Al5N3As2 (No. 160) was studied in DFT-PBEsol, where its atomic volume equals 14.1 Å³/atom. Within DFT-PBEsol, SnGe (No. 25) (remark: metallic, and in good metals electrons carry most of the heat; the lattice part leaves out scattering by electrons, so may be too high) is found to have a lowest optical phonon frequency at Γ (imaginary shown as negative) of 38.88 cm⁻¹, a κl,avg (300 K) of 14.15 W/mK and a mean κ_lat of the monoisotopic crystal at T = 300 K of 14.97 W/mK. Within mBEEF, GeNb2SiSb2 (No. 115) is found to have an atomic volume of 18.2 Å³/atom. Within rev-vdW-DF2, Li2CaBr4 (No. 12) is found to have a hole conductivity effective mass (directional harmonic mean) of 1.006 m_0. Sc2RuAl (No. 225) was studied in SOGGA11, where its D(E) averaged from about 0.2 eV below to about 0.2 eV above EF equals 0.563 states/eV per atom, its average vF equals 4.691 10⁵ m/s, its directionally averaged bare plasma frequency equals 4.314 eV and its orientation-averaged ρλ product equals 12.71 10⁻¹⁶ Ω m². Within DFT (r2SCAN), MgZnO2 (No. 129) (under uniaxial strain of +1.5% in the [100] direction) is found to have a cell length c of 8.421 Å, a theoretical density of 5.263 g cm⁻³, an average nearest-neighbor distance of 2.094 Å, a minimum first-shell distance around O of 2.082 Å, a longest O–X distance (X = first-shell neighbor) of 2.136 Å and an average transverse strain of -0.363 %. Within MN15, SrZnCdF6 (No. 149) is found to have an atomic volume of 15.2 Å³/atom. Ga2Al2AsP2Sb (Cmm2) was studied in PET-OMAD-S (machine-learned potential), where its polycrystalline longitudinal elastic wave velocity vl equals 5.338 km/s, its aggregate shear-wave velocity VS equals 3.007 km/s and its elastic Debye temperature θD equals 350.9 K.